Computed values

Within PBE+D3(BJ), Ag2Al2SSe3 (P3m1) is found to have a ρ_calc of 4.714 g/cm^3, a mean NN distance of 2.375 Å, a unit-cell parameter a of 4.005 Å, a lattice constant c of 13.66 Å and a mean Ag-site bond distance (CN = 4) of 2.751 Å.
Within PBE, Mg3F2Br4 (I4/mmm) is found to have a calculated bandgap of 3.32 eV.
Sr2ZrGeO6 (Amm2) was studied in PBEsol, where its directionally averaged hole effective mass (harmonic mean) equals 1.457 mₑ.
KCuNbN2 (P-4m2) (+0.8% biaxial strain in the (100) plane) was studied in PBEsol, where its density of states within about 0.2 eV of the Fermi energy equals 0.528 states/eV per atom, its elastic strain energy equals 0.620 meV per atom and its mean biaxial stress (tension positive) equals 0.803 GPa.
Within PBEsol, InScGaAlO6 (R3) (+0.75% uniaxial strain along [0001]) is found to have a m_e* of 0.34 mₑ.
Within rigid-ion Morse (force field), SnGeO4 (Cmmm) (+1% biaxial strain parallel to (001)) is found to have an average volume per atom of 10.8 Å3/atom.
Within PBE, MgZn5O6 (P3m1) is found to have an average volume per atom of 12.4 Å3/atom.
AlBP2 (P3m1) was studied in HSE06@PBE, where its calculated minimum direct energy gap equals 2.098 eV.
Within PBE+D3, AuLiBrI (P3m1) is found to have a heat of formation of -0.85 eV per atom.
Within PBEsol, Hf2SiGe (C2/m) (in the unit cell of Ti2SiGe) is found to have a calculated bandgap of 0.00 eV.
Within PBE, B2NSb (P-4m2) is found to have a calculated bandgap of 0.00 eV.
Cs2AgSbI6 (P4/mmm) was studied in PBE+D3 (remark: doubtful), where its elastic tensor component C44 equals 7.41 GPa, its Poisson's ratio (Voigt–Reuss–Hill average) equals 0.286, its longitudinal wave speed c_L in a polycrystal equals 2.630 km/s, its transverse elastic wave velocity in the polycrystal equals 1.440 km/s and its θ_D^el equals 134.6 K.
Within LDA (VWN), Hf3ReS8 (P-6m2) (remark: doubtful) is found to have a density of states within about 0.4 eV of the Fermi energy of 0.303 states/eV per atom.
Cs3PtF5 (P4/mbm) was studied in PBEsol, where its calculated minimum direct energy gap equals 2.703 eV.
Within PBEsol, paraelectric LiNbO3 (R-3c) (-1.5% biaxial strain in the (0001) plane) is found to have a strain along the (0001) plane normal of 1.171 %.
A 2D form of BN (biaxial in-plane strain ε = +1%) was studied in r2SCAN, where its electron affinity χ equals 0.81 eV.